According to HSE06, monoclinic Li3HoEr2Te6 (#12) (remark: 4f levels left out) has a computed VBM–CBM gap of 1.58 eV. According to r²SCAN+rVV10, monoclinic Cs3ScNp2Se6 (#12) has a computed VBM–CBM gap of 0.50 eV. At the r2SCAN level, cubic Mn3GeC (#221) shows a computed VBM–CBM gap of 0.00 eV. At the HSE06 level, FeTi6S12 (C2/m) shows a computed VBM–CBM gap of 0.00 eV. At the HSE06 level, triclinic Mg4CoO5 (#2) shows a computed VBM–CBM gap of 4.47 eV. At the r²SCAN+rVV10 level, GdUTe6 (Amm2) shows a computed VBM–CBM gap of 0.00 eV. According to HSE06, alpha-MoCl3 has a computed VBM–CBM gap of 3.57 eV. At the HSE06 level, rhombohedral K3AgS2 (#167) shows a computed VBM–CBM gap of 3.39 eV.